Computed values

At the PBE level, lonsdaleite (C) (P63/mmc) shows a hole effective mass mh* harmonically averaged over directions of 0.460 m_e. As measured, C (diamond, Fd-3m) has a hole mass of 1.1 m_e (300 K).
According to HSEsol, HfZrTi2S8 (P3m1, #156) (+3% biaxial strain in the (0001) plane) has a calculated band-gap energy of 0.79 eV.